LuHf2TaO8 (P1) | DFT-r2SCAN | ion-clamped dielectric constant (r²SCAN): 4.62
K4Tl2SCl4 (P4/mnc) | DFT-r2SCAN | ion-clamped dielectric constant (r²SCAN): 3.97
Mg₂P₂O₇·2H₂O (Imm2, no. 44) | DFT-r2SCAN | ion-clamped dielectric constant (r²SCAN): 2.39
barium hexafluorophosphate (P1̄, no. 2) | DFT-r2SCAN | ion-clamped dielectric constant (r²SCAN): 1.98
Y₂Lu₄O₉ (C2/m, no. 12) | DFT-r2SCAN | ion-clamped dielectric constant (r²SCAN): 4.12
PtSi₂As₂ (P2₁, no. 4) | DFT-r2SCAN | ion-clamped dielectric constant (r²SCAN): 19.63
CuLuCaS₃ (Cmcm, no. 63) | DFT-r2SCAN | ion-clamped dielectric constant (r²SCAN): 6.45
ZrAg₂Cs₂Te₄ (C222, no. 21) | DFT-r2SCAN | ion-clamped dielectric constant (r²SCAN): 5.70
CuNaO (I4/mmm, no. 139) | DFT-r2SCAN | ion-clamped dielectric constant (r²SCAN): 4.35
Al₄SrTe₇ (Pmn2₁, no. 31) | DFT-r2SCAN | ion-clamped dielectric constant (r²SCAN): 6.50
BeNaP (P6₃/mmc, no. 194) | DFT-r2SCAN | ion-clamped dielectric constant (r²SCAN): 6.55
sodium metaborate (I4̄2d, no. 122) | DFT-r2SCAN | ion-clamped dielectric constant (r²SCAN): 2.67
potassium tetrafluoropalladate(II) (C2/m, no. 12) | DFT-r2SCAN | ion-clamped dielectric constant (r²SCAN): 2.33
AlNaK₂P₂ (Ibam, no. 72) | DFT-r2SCAN | ion-clamped dielectric constant (r²SCAN): 5.21
Li2ZnSiS4 (Pc) | DFT-r2SCAN | ion-clamped dielectric constant (r²SCAN): 4.38
NaLiAl2Se4 (I-4) | DFT-r2SCAN | ion-clamped dielectric constant (r²SCAN): 4.40
Au₃AgO₄ (P1̄, no. 2) | DFT-r2SCAN | ion-clamped dielectric constant (r²SCAN): 9.64
ZrAg₇F₁₅ (Cm, no. 8) | DFT-r2SCAN | ion-clamped dielectric constant (r²SCAN): 6.07
cubic trilithium bismuthide (Fm3̄m, no. 225) | DFT-r2SCAN | ion-clamped dielectric constant (r²SCAN): 10.60
SnTlCsBr₆ (F4̄3m, no. 216) | DFT-r2SCAN | ion-clamped dielectric constant (r²SCAN): 3.78
Ca₃SbN (Pm3̄m, no. 221) | DFT-r2SCAN | ion-clamped dielectric constant (r²SCAN): 8.63
elpasolite LuNaCs₂Br₆ (Fm3̄m, no. 225) | DFT-r2SCAN | ion-clamped dielectric constant (r²SCAN): 2.88
rubidium tin tribromide (Pnma, no. 62) | DFT-r2SCAN | ion-clamped dielectric constant (r²SCAN): 4.99
TeOF2 (P21) | DFT-r2SCAN | ion-clamped dielectric constant (r²SCAN): 3.10